Calculated properties

crystal  space group  system  method  remark  result
YAl3N4 (yttrium aluminum nitride)  Cm, No. 8  lithium atom occupying an aluminum lattice site, ordered-alloy cell, site 2a, N coordination number 4, mean interatomic distance to these N atoms 1.95 Å  r²SCAN with HSE06 band edges  a further charge may be stable  q_max (stable charge states) 0.00 e; lowest thermodynamically stable charge state -2 e
InAl3P4 (indium aluminum phosphide)  P-43m, No. 215  gold atom occupying an indium lattice site, ordered alloy  r²SCAN with HSE06 band edges  -  q_max (stable charge states) 1 e; lowest thermodynamically stable charge state -2 e
ZrSiO4  I41/amd, No. 141  zinc atom occupying a silicon lattice site  r²SCAN with HSE06 band edges  a further charge may be stable  q_max (stable charge states) 0.00 e; lowest thermodynamically stable charge state -2 e
zinc-blende GaSb  -  iridium atom occupying a gallium lattice site  r²SCAN+rVV10 with HSE06 band edges  -  q_max (stable charge states) 1 e; lowest thermodynamically stable charge state -1 e
MgZnO2 (magnesium zinc oxide)  Pmc21, No. 26  zirconium atom occupying a zinc lattice site, ordered alloy  r²SCAN with HSE06 band edges  a further charge may be stable  q_max (stable charge states) 2 e; lowest thermodynamically stable charge state 1 e
Ga7AlAs8  F-43m  P on Al's site, an ordered alloy  DFT-HSE06  -  q_max (stable charge states) 2 e; lowest thermodynamically stable charge state 0.00 e
zinc-blende CdTe  F-43m  La on Cd's site  r²SCAN+rVV10 with HSE06 band edges  this method missed its lab check  q_max (stable charge states) 1 e; lowest thermodynamically stable charge state 0.00 e
MgZnSe2 (magnesium zinc selenide)  P-4m2, No. 115  gadolinium atom occupying a magnesium lattice site, ordered alloy  r²SCAN+rVV10 with HSE06 band edges  this method missed its lab check  q_max (stable charge states) 1 e; lowest thermodynamically stable charge state 0.00 e
Mg3CdTe4 (magnesium cadmium telluride)  P-43m, No. 215  yttrium atom occupying a cadmium lattice site, ordered alloy  r²SCAN+rVV10 with HSE06 band edges  a further charge may be stable; this method missed its lab check  q_max (stable charge states) 1 e; lowest thermodynamically stable charge state 0.00 e
PbZrO3 (lead zirconium oxide)  Pbam, No. 55  chromium atom occupying a lead lattice site, 4g Wyckoff position, first coordination shell of 4 oxygen atoms at an average distance of 2.50 Å  r²SCAN with HSE06 band edges  a charge may not be stable; the carriers may be the host's own; a further charge may be stable; this method missed its lab check  q_max (stable charge states) 4 e
Aurivillius-phase SrBi2Ta2O9  Cmc21, No. 36  boron atom occupying an oxygen lattice site, 8b site, CN = 1 (Ta), d_avg = 1.89 Å  DFT-HSE06  a charge may not be stable; a lower state may be missing  q_max (stable charge states) 5 e; lowest thermodynamically stable charge state -3 e
Pb2ZrTiO6 (lead zirconium titanium oxide)  R3m, No. 160  beryllium atom occupying a zirconium lattice site  r²SCAN with HSE06 band edges  a further charge may be stable  q_max (stable charge states) 0.00 e; lowest thermodynamically stable charge state -2 e